Simulation summary

At the r2SCAN level, NiWMoAl (space group #216) (with the lattice vectors of TiWMoAl) shows a spin polarisation near the Fermi level of 63.78 % and a largest spin moment on one atom of 0.843 μB.